First-principles data

1. reaction MoCpCl2* → MoCl2* + (Cp)* on Mo(110): r2SCAN+rVV10//rev-vdW-DF2 (remark: this method puts whole depositions too far uphill) surface reaction energy ΔE, each adsorbate in its own cell -0.42 eV
2. non-crystalline HfO2 with 6.7 surface OH groups per square nanometer, reaction O-H* + Ru(dmbd)(CO)3 → O-Ru(CO)3(dmbd·H)* (Ru(dmbd)(CO)3 = tricarbonyl(2,3-dimethylbutadiene)ruthenium), 1.19 nm² cell: ωB97M-V//r2SCAN+rVV10 (remark: not checked against measurements; one patch of a glass that a learned potential made) reaction energy with the products still adsorbed and the surface annealed, referenced to the separated reactants 0.00 eV
3. non-crystalline SiO2 with 4.1 surface OH groups per square nanometer, reaction O-H* + Hf(MeCp)2Me(OMe) → O-Hf(MeCp)2(OMe)* + CH4 (Hf(MeCp)2Me(OMe) = methoxo(methyl)bis(methylcyclopentadienyl)hafnium) at a full inhibitor layer of acetic acid (bound by AcOH + OH* → C2H3O2* + H2O; 3.4 per nm²), 1.45 nm² cell: rev-vdW-DF2//r2SCAN+rVV10 (remark: not checked against measurements; a spectator ligand has slipped on or left its metal; one patch of a glass that a learned potential made; the slab has a lower form) energy change of reaction from isolated reactants to adsorbed products -0.82 eV, ΔE, separated reactants → separated products -0.68 eV
4. glassy Ta2O5, reaction Ta-O + NH3 → Ta-NH2 + H-O of one molecule with one Ta-O bond, mean over 3 typical bonds: r2SCAN+rVV10 (remark: this method missed its lab check on reaction energies; a learned potential made the glass; the search is unsure in glasses with a metal; at some sites the attacked bond doesn't fully break) net reaction energy E_rxn (reference: molecule in vacuum and empty glass matrix, negative values favorable) 1.10 eV
5. reaction cyclo[C(CH(CH3)2)CH(O)CHC(CH3)CHCH]* → cymene* + O* on Ru(0001), cymene: p-cymene: r2SCAN+rVV10//rev-vdW-DF2 (remark: not checked against measurements) surface reaction energy ΔE, each adsorbate in its own cell -1.56 eV
6. reaction Rh(acac)(cod)* → Rh(CH3C(O)CHC(CH2)O)(cod)* + H* on Rh(111), acac: acetylacetonate, cod: 1,5-cyclooctadiene: r2SCAN+rVV10//rev-vdW-DF2 (remark: this method puts whole depositions too far uphill; the slab's lower magnetic state isn't used) surface reaction energy ΔE, each adsorbate in its own cell -0.43 eV
7. W(110) + 3.5 F nm⁻² (terrace), etch step *WF4 + *F → WF5(g) (the W is an adatom, and takes F from the terrace), 1.13 nm² cell: r2SCAN+rVV10 (remark: not checked against measurements; the reference surface isn't in its lowest form; the surface rearranged as it relaxed) ΔE_rxn (to adsorbed products) 0.73 eV, reaction energy to the adsorbed product in its lowest form found 0.64 eV
8. reaction Ti(cyclo[CCHCHCHCH])(Cp)* → Ti(Cp)* + cyclo[CCHCHCHCH]* on Si-terminated C49-TiSi2(021) (axes a < c < b): optB88-vdW//rev-vdW-DF2 (remark: this method puts whole depositions too far uphill) surface reaction energy ΔE, each adsorbate in its own cell 0.37 eV
9. dissociation of adsorbed CH3CH(CH3)NC(CH3)N into adsorbed CH3C(CH3)NC(CH3)N and H on the Co/Si-terminated CoSi(100) surface: rev-vdW-DF2 (remark: not checked against measurements) surface reaction energy ΔE, each adsorbate in its own cell 0.45 eV
10. the reaction MoNCl3* → MoNCl2* + Cl* on Mo/N-terminated β-Mo2N(001): r2SCAN+rVV10//rev-vdW-DF2 (remark: this method puts whole depositions too far uphill) surface reaction energy ΔE, each adsorbate in its own cell 0.20 eV
11. surface reaction CH3CH2CH2_ads → CH3CH2CH_ads + H_ads on single-crystal Ni(111): RPBE//rev-vdW-DF2 (remark: not checked against measurements) surface reaction energy ΔE, each adsorbate in its own cell -0.31 eV
12. hydrogen-passivated (2×1) reconstruction of the silicon (001) surface, outside the reaction site, reaction GeH3* + H* → GeH2* + H2(g) (elimination from an adsorbed fragment; the group's H leaves with the other site's H, and its Ge atom bonds to that site) at the two atoms of one dimer (Si-GeH3 and Si-H), 2.36 nm² cell: RPBE//r2SCAN+rVV10 (remark: not checked against measurements) reaction energy to the separated products 1.10 eV, reaction energy with products still adsorbed 1.18 eV, desorption energy of the gaseous product -0.08 eV
13. reaction Al(Me-amd)(CH3)* → Al(CH3)* + Me-amd* on Cu(111), Me-amd: N,N'-dimethylacetamidinate: RPBE//rev-vdW-DF2 (remark: this method puts whole depositions too far uphill) surface reaction energy ΔE, each adsorbate in its own cell 1.05 eV
14. SiH3OH(ads) → SiH3(ads) + OH(ads) on Si-terminated t-WSi2(112): r2SCAN+rVV10//rev-vdW-DF2 (remark: not checked against measurements) surface reaction energy ΔE, each adsorbate in its own cell -1.05 eV
15. reaction Ir(C2H4)2(Cp)* + H* → Ir(C2H4)2* + CpH* on Ir(211): RPBE//rev-vdW-DF2 (remark: this method puts whole depositions too far uphill) surface reaction energy ΔE, each adsorbate in its own cell -2.32 eV
16. bare WC(0001), ending in W, reaction aniline → C6H6N* + H* (by C-H scission), 0.88 nm² cell: RPBE//r2SCAN+rVV10 (remark: not checked against measurements) reaction energy with the products still adsorbed and the surface annealed, referenced to the separated reactants -1.06 eV
17. β-phase Si3N4(0001) covered by 6.0 OH and 6.0 NH per nm², reaction O-H* + HfCl4 → O-HfCl3* + HCl at a full inhibitor layer of (dimethylamino)trimethylsilane (bound by SiMe3(NMe2) + H* → SiC3H9* + C2H7N; 2.0 per nm²), less one molecule per cell,, 1.50 nm² cell: rev-vdW-DF2//r2SCAN+rVV10 (remark: not checked against measurements; the slab has a lower form) ΔE, separated reactants → separated products -0.19 eV
18. CH2OH* → CH2* + OH* on Al/Rh-terminated RhAl(110): r2SCAN+rVV10//rev-vdW-DF2 (remark: not checked against measurements) surface reaction energy ΔE, each adsorbate in its own cell -0.45 eV
19. the reaction CH2CCHCHCHCHCHCH* → CHCHCHCHCHCHCCH* + H* on Al-terminated θ-CuAl2(001): r2SCAN+rVV10//rev-vdW-DF2 (remark: not checked against measurements) surface reaction energy ΔE, each adsorbate in its own cell 0.62 eV
20. reaction Al(CH3CH(CH2)CH3)(EtCp)* → Al(CH3CH(CH2)CH3)* + (EtCp)* on Al/Co-terminated CoAl(110): RPBE//rev-vdW-DF2 (remark: this method puts whole depositions too far uphill; the program warned about an electronic state) surface reaction energy ΔE, each adsorbate in its own cell -0.23 eV
21. reaction Ta(CH3O)* + H* → Ta* + CH3OH* on N-terminated ε-TaN(10-11): r2SCAN+rVV10//rev-vdW-DF2 (remark: this method puts whole depositions too far uphill) surface reaction energy ΔE, each adsorbate in its own cell 2.41 eV
22. organosilicate glass (SiCOH) with two methyl groups to three Si (modelled as Si27C18O45H54), reaction Si-O + H2 → Si-H + H-O of one molecule with one Si-O bond, lowest found in a search over such bonds: PBE0-D3(BJ) on r2SCAN+rVV10 geometries (remark: the same calculation in r2SCAN+rVV10 missed its lab check on reaction energies; the glass is a bond-switching model) net reaction energy E_rxn (reference: molecule in vacuum and empty glass matrix, negative values favorable) 0.76 eV
23. HCl_ads → Cl_ads + H_ads on TaSi2(10-12), Si-terminated: rev-vdW-DF2 (remark: not checked against measurements) surface reaction energy ΔE, each adsorbate in its own cell -1.46 eV
24. decomposition C2H2* → CHC* + H* over Al-terminated γ-TiAl(110): optB88-vdW//rev-vdW-DF2 (remark: not checked against measurements) surface reaction energy ΔE, each adsorbate in its own cell -0.34 eV
25. (0001) surface of wurtzite CoO bearing 5.7 bridging OH groups per square nanometre, representing cobalt native oxide, reaction O-H* + Ru(tmm)(CO)3 → O-Ru(CO)3(tmm·H)* (Ru(tmm)(CO)3 = tricarbonyl(trimethylenemethane)ruthenium) at a full inhibitor layer of acetylacetone (enol) (bound by Hacac + OH* → C5H7O2* + H2O; 2.8 per nm²), 1.40 nm² cell: rev-vdW-DF2//r2SCAN+rVV10 (remark: not checked against measurements; other bonds change too; this method nearly closes the oxide's gap) energy change of reaction from isolated reactants to adsorbed products 0.16 eV
26. clean InAs(001) with the β2(2×4) reconstruction, reaction 2 As (top layer) → As2(g) + a dimer vacancy (desorption of a group V dimer) at the two atoms of one dimer (bare As and bare As), the dimer is a top one, 2.96 nm² cell: rev-vdW-DF2//r2SCAN+rVV10 (remark: not checked against measurements; for the first to leave a perfect terrace) reaction energy to the separated products 2.48 eV
27. otherwise bare Si(001)-2×1 with a single-atomic-layer Ge termination, reaction SiH2Cl* → SiHCl* + H* (decomposition of an adsorbed fragment; the group's H moves to a surface Ge atom that is three or more bonds from its site, and its Si atom bonds to a surface Ge atom that is three or more bonds from its site) at the two atoms of one dimer (Ge-SiH2Cl and Ge-Cl), 2.36 nm² cell: rev-vdW-DF2//r2SCAN+rVV10 (remark: not checked against measurements; a state with two lone dangling bonds may have a lower, spin-polarized form; other bonds change too) ΔE_rxn 1.48 eV
28. borophosphosilicate glass with three B and two P to 14 Si (modelled as Si28B6P4O75), reaction P=O + H2O → P(OH)-OH of one molecule with one P=O bond, at one 1.45 Å bond picked as typical, with the attacked P bonded to O at 1.45, O at 1.57, O at 1.57 and O at 1.58 Å, and the double bond's O to P at 1.45 Å, the 1st of 2 such: PBE0-D3(BJ) on r2SCAN+rVV10 geometries (remark: the same calculation in r2SCAN+rVV10 missed its lab check on reaction energies; the glass is a bond-switching model) net reaction energy E_rxn (reference: molecule in vacuum and empty glass matrix, negative values favorable) 0.04 eV
29. N loss from TiNI2* to give TiI2* and N* on N/Ti-terminated TiN(100): RPBE//rev-vdW-DF2 (remark: this method puts whole depositions too far uphill) surface reaction energy ΔE, each adsorbate in its own cell 2.94 eV
30. reaction C2H6(a) → C2H5(a) + H(a) on RhSi(011) in the MnP structure with Si termination (axes b < a < c): optB88-vdW//rev-vdW-DF2 (remark: not checked against measurements) surface reaction energy ΔE, each adsorbate in its own cell -0.32 eV
31. amorphous MoO3 with 4.1 OH per nm² (a model of molybdenum's native oxide), reaction Ru(dmpd)2 → C14H21Ru* + H* (by C-H scission; Ru(dmpd)2 = bis(2,4-dimethylpentadienyl)ruthenium), 1.46 nm² cell: rev-vdW-DF2//r2SCAN+rVV10 (remark: not checked against measurements; one patch of a glass that a learned potential made) energy change of reaction from isolated reactants to adsorbed products 0.06 eV